According to HSE06 ΔSCF on r²SCAN+rVV10 geometries, a Hf atom (bonded to 4 Cl, and to 2 O of the surface) of intact adsorbed HfCl4 on clean a-InGaZnO4 slab (coverage 0.86 per nm²) (remark: not checked against measurements; one small patch, and a learned potential made the glass; less sure for a transition metal in a compound) has an E_B(Hf 4f7/2) − E_B(Hf 4f7/2 of Hf bonded to 4 Cl in gas-phase HfCl4) of -1.06 eV.